DFT results

[r²SCAN on r²SCAN+rVV10 geometries] OSG (SiCOH) with a Si-CH2-Si to Si-O-Si ratio of 1:3 (Si32C16O48H32 cell), one He atom (remark: not checked against measurements; the glass is a bond-switching model): solution energy at the lowest site (from the free gas, negative if bound, median over 5 cells) = 0.00 eV
[PBE0-D3(BJ) on r²SCAN+rVV10 geometries] amorphous AlN network, one H2 molecule (remark: not checked against measurements; a learned potential made the glass; for the intact gas, which may also react with the glass): solution energy at the lowest site (from the free gas, negative if bound, median over 5 cells) = 0.40 eV
[r²SCAN on r²SCAN+rVV10 geometries] amorphous Nb2O5 network, one Ne atom (remark: not checked against measurements; a learned potential made the glass): solution energy at the lowest site (from the free gas, negative if bound, median over 5 cells) = -0.03 eV
[rev-vdW-DF2 on r²SCAN+rVV10 geometries] hydrogenated amorphous silicon carbonitride (a-SiCN:H, 39 at.% H, Si36N22C28H54 cell), one HF molecule (remark: not checked against measurements; the glass is a bond-switching model; for the intact gas, which may also react with the glass): solution energy at the lowest site (from the free gas, negative if bound, median over 5 cells) = -0.74 eV
[r²SCAN+rVV10] hydrogenated amorphous carbon (a-C:H) with 36% H (modelled as C96H54), one NO molecule (remark: not checked against measurements; the glass is a bond-switching model; the search can miss sites where the gas takes an electron or reacts): solution energy at the lowest site (from the free gas, negative if bound, median over 5 cells) = -0.38 eV, solution energy at the lowest site with zero-point energy (from the free gas, negative if bound, median over 5 cells) = -0.37 eV
[rev-vdW-DF2 on r²SCAN+rVV10 geometries] organosilicate glass (SiCOH) with CH3/Si = 1 (Si22C22O33H66 model), one CO2 molecule (remark: not checked against measurements; the glass is a bond-switching model): solution energy at the lowest site (from the free gas, negative if bound, median over 5 cells) = -0.30 eV
[PBE0-D3(BJ) on r²SCAN+rVV10 geometries] hydrogenated amorphous silicon, with 10% H (modelled as H12Si108), one N2 molecule (remark: not checked against measurements; a learned potential made the glass; for the intact gas, which may also react with the glass): solution energy at the lowest site (from the free gas, negative if bound, median over 5 cells) = 0.00 eV
[r²SCAN on r²SCAN+rVV10 geometries] organosilicate glass (SiCOH) with CH3/Si = 2/3 (Si27C18O45H54 model), one CO2 molecule (remark: not checked against measurements; the glass is a bond-switching model): solution energy at the lowest site (from the free gas, negative if bound, median over 5 cells) = -0.10 eV
[PBE0-D3(BJ) on r²SCAN+rVV10 geometries] amorphous SiOₓ with x = 1.75 (modelled as Si40O70), one H2O molecule (remark: not checked against measurements; the glass is a bond-switching model): solution energy at the lowest site (from the free gas, negative if bound, median over 5 cells) = -0.52 eV
[PBE0-D3(BJ) on r²SCAN+rVV10 geometries] borophosphosilicate glass with three B and two P to 14 Si (modelled as Si28B6P4O75), one Xe atom (remark: not checked against measurements; the glass is a bond-switching model): solution energy at the lowest site (from the free gas, negative if bound, median over 5 cells) = -0.13 eV
[r²SCAN+rVV10] amorphous Si2N2O network, one H2O molecule (remark: not checked against measurements; a learned potential made the glass; for the intact gas, which may also react with the glass): solution energy at the lowest site (from the free gas, negative if bound, median over 5 cells) = -0.70 eV, solution energy at the lowest site with zero-point energy (from the free gas, negative if bound, median over 5 cells) = -0.58 eV
[r²SCAN+rVV10] a-SiN:H ([H] = 20 at.%, cell composition Si44N62H26), one Ne atom (remark: not checked against measurements; the glass is a bond-switching model): solution energy at the lowest site (from the free gas, negative if bound, median over 5 cells) = -0.07 eV, solution energy at the lowest site with zero-point energy (from the free gas, negative if bound, median over 5 cells) = -0.05 eV